Simulation summary

orthorhombic MgZn4S4Te (space group #44) by TASK => calculated band-gap energy 2.36 eV
tetragonal Hf2MnPt9 (space group #123) by HSE06 => calculated band-gap energy 0.00 eV
trigonal Pd2AsTe3 (space group #164) by HSE06 => calculated band-gap energy 0.00 eV
PbCd2Te3 (space group P3m1) by GGA-PBEsol => calculated band-gap energy 0.86 eV
monoclinic PrCoC2 (space group #9) by GGA-PBEsol => calculated band-gap energy 0.00 eV
CCl3F3Si (space group C2/m) by HSE06+D3 => calculated band-gap energy 7.86 eV
triclinic CrPtF6 (space group #2), spins alternating (100) planes by HISS => calculated band-gap energy 3.90 eV
triclinic LiAgHgSnS3Te (space group #1) by TASK => calculated band-gap energy 1.25 eV